* rhombohedral BrCl$_{2}$MnRb in R-3m, rhombohedral: r2SCAN+U+rVV10 3p-projected electron count per Cl site in the occupied bands 5.7, chlorine 3p band centre (filled states only, valence band top at zero) -2.25 eV
* orthorhombic Fe$_{4}$Ge$_{4}$Sc$_{3}$ in Immm, orthorhombic: DFT-r2SCAN average Bader volume of Sc 11.3 Å3, average Bader volume of Fe 14.0 Å3, average Bader volume of Ge 21.3 Å3
* Y2SnSe4 in C2/m: r2SCAN+rVV10 slope of E$_{g}$ versus pressure -75.9 meV/GPa, calculated slope of E$_{g}$ versus the natural logarithm of volume 3.42 eV, calculated slope of the minimum direct gap vs. ln(V/V$_{0}$) 3.64 eV, bulk modulus (K) 45.1 GPa
* TiNb5Mo6 in Immm: DFT-r2SCAN optical reflectivity R at 450 nm 56 %, optical reflectivity R at 550 nm 55 %, optical reflectivity R at 633 nm 57 %, optical reflectivity R at 650 nm 58 %
* AgMnVCl6 in P-31c: DFT-HSE06 calculated band gap 2.2 eV
* Ra2LuPaO6 in Fm-3m: DFT-HSE06 calculated band gap 5.4 eV
* kambaldaite (NaNi$_{4}$(CO$_{3}$)$_{3}$(OH)$_{3}$·3H$_{2}$O): r2SCAN+U+rVV10 hole effective mass along the c axis 4.7 m_0
* BiP3O9 in P21/c: r2SCAN shifted to the HSE06 gap static index of refraction (electronic only) 1.72, electronic contribution to the dielectric constant 2.96, n at 589 nm 1.74, static electronic birefringence 0.017, optical birefringence at 589 nm 0.018, Abbe number (ν$_{d}$) 50
* orthorhombic C$_{2}$PV$_{4}$ in Cmcm, orthorhombic: DFT-r2SCAN V$_{zz}$(C) -0.83 ×10²¹ V/m², EFG asymmetry parameter η at the C site 0.47, V$_{zz}$(P) -2.25 ×10²¹ V/m², EFG asymmetry parameter η at the P site 0.82
* monoclinic C$_{16}$H$_{14}$OS in Pc, monoclinic: DFT-HSE06 calculated band gap 4.3 eV
* cubic ErInPt$_{4}$ in F-43m, cubic: DFT-r2SCAN 5p-projected electron count per In site in the occupied bands 1.9, centroid of the occupied In 5p PDOS (E$_{F}$ = 0) -4.30 eV
* rhombohedral K$_{3}$O$_{8}$Sc$_{3}$Tc in R-3m, rhombohedral: DFT-r2SCAN net magnetization 0.0 μ_B/atom